Computed values

Task: estimate the revPBE result for vanadium incorporated on the Ti sublattice (site 2 of 2) in ordered Ba0.5Sr0.5TiO3 (space group Pm) (dopant: V, 12.5%).
Answer: net magnetic moment of the simulation cell (spin only) 1 μ_B and largest local magnetic moment (spin contribution) 0.730 μ_B

Task: estimate the DFT-PBEsol result for the (11-20) rhombohedral NaNbO3 surface (space group R3c) (film 11.0 angstroms in thickness).
Answer: mean nearest-neighbor separation 1.972 Å, separation of the film's two opposite outermost atomic planes 10.25 Å and separation of the closest pair of atoms 1.785 Å